r²SCAN+U run on triclinic VMnO4 (No. 2) finished: maximum local moment m_max = 3.28 μB, saturation magnetization = 0.00 T, energy by which FM order is favored over the best competing order = -25.6 meV per magnetic atom
r²SCAN run on rhombohedral Ir9Mo2U (No. 166) finished: D_calc = 19.87 g/cm³, E_compound − E_competing phases = 55 meV/atom, E_coh = 7.14 eV per atom, N(E_F) = 0.70 per eV per atom
r²SCAN+rVV10 run on Tl5Tm2Bi3Te10 (Cmcm) (remark: 4f moments left out) finished: net magnetization = 0.00 μB per atom
r²SCAN run on rhombohedral Fe3MnZr2 (No. 166) finished: net magnetization = 1.18 μB per atom
HSE run on Al5C3N (P63/mmc) finished: calculated minimum direct band gap = 3.07 eV
r²SCAN linear response run on Ba2CrRuO6 (P63mc), transition: Curie finished: linear-response Curie–Weiss temperature Θ_CW = -959 K, energy width of the spin-wave dispersion from a linear-response (LR) calculation = 204 meV
r²SCAN run on rhombohedral YCaAgTe3 (No. 160) finished: calculated bandgap energy = 1.11 eV
r²SCAN+U+rVV10 fit to orders, mean field run on cubic NiMg3O4 (No. 221), transition: Néel finished: T_N^MF (total-energy mapping) = 506 K
r²SCAN+rVV10 run on rhombohedral GaAsO3 (No. 148) finished: D_calc = 4.90 g/cm³, E_compound − E_competing phases = 28 meV/atom, E_coh = 4.62 eV per atom
HSE run on tetragonal InCsSe2 (No. 119) finished: calculated minimum direct band gap = 2.09 eV
GGA-PBE run on CrHf2O6 (P42/mnm) finished: net magnetization = 0.22 μB per atom
PET-MAD, Reuss's bound at 300 K (on a structure that the potential relaxed and DFT didn't) run on tetragonal Th2LuH6 (No. 139) finished: MLIP-predicted bulk modulus (Reuss average) at room temperature = 74 GPa